B2GP-PLYP-D3(BJ)//ωB97X-D3(BJ) predicts that the reaction Nb(CF3)Cl4(g) + e⁻ → NbCl4⁺(g) + CF3(g) + 2e⁻ (remark: not checked against measurements) has a thermochemical threshold Eth(0 K) of 9.16 eV. r2SCAN gives amorphous Ru50Ti50 with one Ru atom replaced by Au (mean over sites) (remark: not checked against measurements; a learned potential made the glass) a substitution energy relative to bulk Au and bulk Ru of 0.22 eV. HISS predicts that an interstitial H defect in the near-interface region of a HfO2/SiO2/Si0.75Ge0.25(001) stack with the Si0.75Ge0.25 strained to match Si (1.3 Å into the amorphous SiO2 from interface 1, the upper (001) face of Si0.75Ge0.25 against SiO2, bonded to 1 Si at charge +1, bonded to 1 Si at charge -1) (remark: one site in one model; shallow levels aren't counted; its rebonding leaves an atom further out short of a bond) has a q(EF = E_VBM), Si0.75Ge0.25 of 1 e and a lowest-energy charge state with the Fermi level at the Si0.75Ge0.25 CBM of -1 e. B3LYP-D4/C-PCM predicts that the oxidation of the Ge–Si bond in SiGe (modeled as a GeH3-SiH3 cluster) by H2O2 together with F⁻ in aqueous solution (3 further explicit waters, etchant at 1 mol/L, its parts already together, multistep oxidation) (remark: this method missed its lab check; ωB97M-V's barriers for Ge and SiGe are far above those from measured etch rates) has a Gibbs free energy increase at 25 °C between the two points that define the ωB97M-V barrier of 99.6 kJ mol⁻¹. r2SCAN gives an O atom (bonded to 3 In and 1 Zn; 3.01 Å from the defect) at an O vacancy (charge 0; the missing O was bonded to 2 In, 1 Ga and 1 Zn; nearest metals Ga at 1.5 Å, In at 2.1 Å, In at 2.6 Å, Zn at 2.9 Å and Zn at 3.0 Å) in amorphous multicomponent oxide with In, Ga and Zn cations in a mole ratio of 3:2:1 (remark: not checked against measurements; a learned potential made the glass; with the core hole its sign may differ) an O 1s binding energy shift in the initial-state approximation, relative to the O mean in the pristine film of -0.07 eV and a defect-induced initial-state shift in the O 1s binding energy of the same atom of -0.17 eV. r2SCAN on r2SCAN+rVV10 geometries gives intact adsorbed AlMe2Cl on OH-terminated anatase TiO2(001) (4.7 terminal OH nm⁻²) (coverage 0.78 per nm²) (remark: the real surface's full reconstruction is left out; at best metastable, as a reacted form is lower) an adsorbate-induced vacuum level shift relative to the adsorbate-free surface of 0.36 eV. r2SCAN gives an O atom (bonded to 1 Ga and 2 Zn; 3.57 Å from the defect) at interstitial H (charge +1; as a hydroxyl; nearest metals Zn at 2.4 Å, Ga at 2.4 Å, Zn at 2.4 Å, Ga at 2.6 Å and Zn at 3.0 Å) in amorphous Ga-Zn oxide (Ga:Zn = 1:1) (remark: such values missed their lab check; a learned potential made the glass) a nuclear quadrupole coupling constant C_Q of ¹⁷O of 5.23 MHz and an EFG tensor asymmetry of 0.74. r2SCAN + transition-state theory with a kT/h prefactor predicts that an O vacancy near the interface of Al2O3 on GaN(0001) (2.9 Å into the amorphous Al2O3 from interface 2, the N face, (000-1), of GaN against Al2O3, total charge +1, reaction: H in the O vacancy → the vacancy + H on a nearby anion) (remark: one path at one site in one model; the products have a lower arrangement; not checked against measurements) has a log10 of the ZPE-corrected reverse rate constant in s⁻¹ at 125 °C of 10.2 and a log10 of the ZPE-corrected reverse rate constant in s⁻¹ at 400 °C of 11.6. HSE06 predicts that Y_Hf-Ti_Hf in monoclinic hafnium oxide (P21/c) (in its lowest form at each charge) (remark: the pair may not be bound; the supercell may bias an open shell's anisotropy; not checked against measurements) has an ε(-1/-2) − E_VBM at ΔV/V = -1.5% (hydrostatic) of 4.133 eV, an ε(-1/-2) − E_VBM at ΔV/V = +1.5% (hydrostatic) of 3.999 eV, an ε(-1/-2) − E_VBM at -2% biaxial (001) strain of 4.321 eV, an ε(-1/-2) − E_VBM at +2% biaxial (001) strain of 3.862 eV, a (-1/-2) charge transition level above the VBM at -1% strain under uniaxial stress along [100] of 4.113 eV and a (-1/-2) charge transition level above the VBM at +1% strain under uniaxial stress along [100] of 3.998 eV. DD-r2SCAN gives a Li_Ga center in GaP (gallium phosphide) (net spin 1 μB at charge -1 and 0 μB at charge -2) (remark: from an extrapolated curve; such values missed their lab check) a lattice relaxation energy in charge state -1, starting from the relaxed structure of charge state -2 of 0.11 eV and a Huang-Rhys parameter for charge state -1, from the relaxed geometry of charge state -2 of 6.4. r2SCAN+rVV10 gives a C atom (bonded to H and 2 C; one of 3 alike) of intact adsorbed pyridine on bare alpha-Al2O3 (1-102) (coverage 0.82 per nm²) a d(C–H) of 1.08 Å, a shortest C–C bond of 1.38 Å, an upper end of the C–C bond-length range of 1.39 Å and a height along the surface normal, measured from the adsorbate-free slab's topmost heavy atom of 3.5 Å. LAK on r2SCAN geometries predicts that wurtzite CdS (P63mc) with Al on 2.78% of the Cd sites (5.5×10²⁰ cm⁻³) (periodic array of neutral dopants, at the undoped r2SCAN+rVV10 lattice, no spin-orbit coupling) (remark: the same calculation in HSE06 missed its lab check) has an EF − EV of 2.860 eV, an absorption-edge blueshift of 0.997 eV, an electron conductivity effective mass of 0.386 m_e and an unscreened free-carrier plasma energy of 1.41 eV. ωB97M-V/SMD//B3LYP-D4 gives the aqueous cleavage of the Si-H bond of Si-H on the dimer of a nine-atom cage cut from Si(100) and capped with H (a cluster model of silicon) by NH2O⁻ (3 further explicit waters, etchant at 1 mol/L, a second alternative to the lowest path found, associative path) (remark: this method missed its lab check; rough, as a constrained structure stands in for a saddle) an effective activation Gibbs energy at 25 °C (maximum rise above the lowest preceding minimum, reactants included) of 77.9 kJ mol⁻¹. r2SCAN+rVV10 predicts that a Ru_i center in rock-salt lead selenide (Fm-3m) has a Bader charge of the Ru atom in charge state 0 of 0.05 e. rev-vdW-DF2 gives a single Pt adatom on monolayer WSe2 under 3% of biaxial tension (remark: the same calculation in r2SCAN+rVV10 missed its lab check on metal adatoms) an energy change on adsorbing an isolated atom on the surface (negative if bound) of -2.941 eV. HSE06 gives O_i-S_Ge in Ge (germanium) (at the measured lattice, charge +1, spin 1/2, about C1 symmetry, nucleus: Ge with 4 Ge at 2.43 to 2.45 Å, 2.43 Å from the atom with the most spin) (remark: rough, as it's sensitive to the k-mesh; the isotropic part lacks core polarization) a principal HFCC A(⁷³Ge), smallest in magnitude of -5.90 MHz, an intermediate-magnitude principal value of the ⁷³Ge hyperfine tensor of -6.86 MHz and a ⁷³Ge principal hyperfine coupling constant (largest in magnitude) of -10.9 MHz. HSE06 gives In on Ga's site next to Mg on Ga's site in beta-Ga2O3 (C2/m) (charge +1, spin 1, on the Ga site with 6 O at a mean 2.00 Å and the Ga site with 6 O at a mean 2.00 Å, about C1 symmetry, nucleus: Ga with 6 O at 1.93 to 2.10 Å, 4.93 Å from the atom with the most spin) a ⁶⁹Ga quadrupole coupling constant of 19.9 MHz, an asymmetry parameter of the electric-field-gradient (EFG) tensor of 0.13, a spin density integrated over the atom's Voronoi cell of -0.006 electrons, a s-orbital spin population in the atom's PAW sphere of -0.003 electrons and a p-projected spin magnetization within the atom's PAW sphere of -0.005 electrons. r2SCAN+rVV10 predicts that the band of the antisymmetric C-H stretch of CH3 bonded to O (2 modes per cell) at the reacting site after the step O-HfCl3* + MeOH → O-HfCl2(OMe)* + HCl (earlier: HfCl4 binds at O-H and loses Cl as HCl) on α-cristobalite SiO2(101) surface with 4.9 single silanol groups per nm² (1.6 nm² cell) (remark: such values missed their lab check in r2SCAN+rVV10; the product may have lower forms) has a min. harmonic freq. in the band of 3084 cm⁻¹ and a ν̃_harm of the band's highest-wavenumber component of 3088 cm⁻¹. PW6B95-D3(BJ)//ωB97X-D3(BJ) gives the gas-phase ligand exchange Sc(MeCp)3 + AlCl3 → Sc(MeCp)2Cl + Al(MeCp)Cl2 (remark: not checked against measurements) a 298 K enthalpy of the transition structure for elementary step 1 of 2 on the singlet PES relative to infinitely separated reactants of -77.1 kJ mol⁻¹. r2SCAN with HSE06 band edges predicts that a Sc_Al center in α-aluminum fluoride (in the growth that favours it most, with chemical potentials relative to the elements of -1.68 eV for Sc and -0.09 eV for Al) (remark: not checked against measurements) has an E_f(q = 0, EF = E_VBM) of 0.43 eV and an E_f(q = -1, EF = E_VBM) of 10.60 eV. r2SCAN+rVV10 predicts that single Ti atom on freestanding 1H-MoTe2 monolayer with one Te vacancy in the top Te layer (where it lands from above) (remark: this method missed its lab check) has a signed height from the midplane of the layer, positive above of 1.78 Å. LAK on r2SCAN geometries gives an O atom (bonded to 3 In; 2.80 Å from the defect) at interstitial H (charge -1; as H on metal; nearest metals Zn at 1.8 Å, In at 2.0 Å, In at 3.3 Å, In at 3.3 Å and In at 3.4 Å) in amorphous oxide of In and Zn in the atomic ratio 5:1 (remark: such values missed their lab check; a learned potential made the glass; usually not the lowest form at this charge; the sign means little, as η is near 1) a nuclear quadrupole coupling constant C_Q of ¹⁷O of -4.18 MHz. DD-PBE0 on HSE06 geometries gives Ca on Al's site next to Sc on Al's site in wurtzite AlN (P63mc) (charge 0, spin 1/2, about C1 symmetry, nucleus: Al with 4 N at 1.85 to 1.90 Å, 1.9 Å from the atom with the most spin) an aluminum-27 nuclear quadrupole coupling eQV_zz/h of 6.27 MHz and a spin density integrated over the atom's Voronoi cell of -0.005 electrons. rev-vdW-DF2 predicts that the dissociation of adsorbed SiH3Cl into adsorbed SiH2Cl and H on PF3-precovered Ni/Si-terminated NiSi(111) (2.6 PF3/nm²) (1.16 nm² cell) (remark: this method missed its lab check on clean surfaces' barriers; the clean surface's value is doubtful) has a ΔEa,app (covered − clean), with gas-phase reference states of 0.32 eV. rev-vdW-DF2 gives the band of the N-H stretch of hydrogen-bonded NH bonded to Ga and Hf (one mode per cell) at the reacting site after the step N-H* + HfCl4 → N-HfCl3* + HCl on GaN(10-10) fully covered with Ga–NH2 and N–H groups (one adsorbate per top-layer Ga or N) (1.0 nm² cell) (remark: not checked against measurements; the product may have lower forms) an infrared intensity I⊥ (per cell, field perpendicular to the surface plane) of 13 km/mol. r2SCAN + Landauer transport gives the W2N (fcc metal with ordered N in half of its octahedral holes)(001) / hcp Ru(0001) junction (listed from the bottom up, matched at 5:15 surface cells, strained by up to 1.8%, each crystal's close-packed rows turned from the last one's by 4°) (remark: this method missed its lab check on sharp joins of pure metals; an idealized interface; may not be converged; it has moments that may be an artifact) a Sharvin-corrected specific resistance of 1.74 fΩ m², an average reflected fraction of electrons incident from the lower W2N crystal of 48.5 %, a mean electron reflection probability for incidence from the upper Ru of 78.5 % and a Landauer G/A of 0.3650 ×10¹⁵ S/m². LAK ΔSCF on r2SCAN geometries gives an In atom (neighbours O at 2.04, 2.12, 2.22 and 2.24 Å; H at 1.81 Å; nearest metal In at 3.24 Å; 1.81 Å from the defect) at interstitial H (charge -1; as H on metal; nearest metals In at 1.8 Å, In at 2.2 Å, In at 2.5 Å, Ga at 3.0 Å and Ga at 3.2 Å) in amorphous oxide of In and Ga in the atomic ratio 1:1 (remark: not checked against measurements; a learned potential made the glass; usually not the lowest form at this charge; without the cell's charged background, about 0.2 eV higher per unit of positive charge) a ΔEB(In 3d) with respect to the pristine-film In average of -0.38 eV. DD-RSH-CAM gives a Pt_Hf center in ordered Hf0.5Zr0.5O2 (P21) (an ordered alloy) (remark: spin-orbit coupling matters here, and is left out; less sure for a partly filled d or f shell) a transition level ε(0/+1) measured from the VBM of 1.79 eV, a transition level ε(0/+1) measured down from the CBM of 4.93 eV, a transition level ε(−1/0) measured from the VBM of 3.40 eV, a transition level ε(−1/0) measured down from the CBM of 3.32 eV, a transition level ε(−2/−1) measured from the VBM of 3.67 eV and a transition level ε(−2/−1) measured down from the CBM of 3.06 eV. r2SCAN predicts that Sb on an interfacial Si site (coincidence interface, Si-terminated CoSi2(111) / Ta-terminated WC-type TaN(0001)) (substituting on the most open Si site, one solute atom per 0.86 nm², matched at 7:12 surface cells, rotated by 10.9°, TaN strained by -2.2% and -2.2%) (remark: not checked against measurements; an idealized interface, with no sites tried inside the TaN) has a segregation energy relative to a substitutional site in bulk CoSi2 (negative = favorable segregation) of 0.10 eV. B3LYP-D4/C-PCM gives nucleophilic cleavage of the Si–Br bond in Si(SiH3)3–Br (a cluster model for Si following a halogen etch) by the F⁻ anion in aqueous media (6 further explicit waters, etchant at 1 mol/L, associative path) (remark: this method missed its lab check; rough, as its top isn't a saddle) a Gibbs free energy increase at 25 °C between the two points that define the ωB97M-V barrier of 34.8 kJ mol⁻¹. optB88-vdW//rev-vdW-DF2 gives the C2/Rh(100) adsorption system (remark: the same calculation in rev-vdW-DF2 missed its lab check) a formation energy referenced to gas-phase CH4 and H2 of 3.18 eV. binary-encounter-Bethe (BEB) theory on G0W0 levels//ωB97X-D3(BJ) predicts that gaseous HfCp(NH2)2 (name: diamido(cyclopentadienyl)hafnium) (remark: not checked against measurements) has an electron-impact TICS at 8 eV of 0.691 Å², an electron-impact TICS at 10 eV of 1.73 Å², an electron-impact TICS at 12 eV of 3.38 Å², an electron-impact TICS at 15 eV of 6.28 Å², an electron-impact TICS at 20 eV of 11.3 Å² and an electron-impact TICS at 30 eV of 18.0 Å².